First-principles data

Ag4Au4Al [Cm, #8] by AM05 (remark: doubtful: it includes the strain energy of another functional's geometry) -> mixing energy relative to Ag8Al and Au8Al in the I4/mmm structure -45.84 meV/atom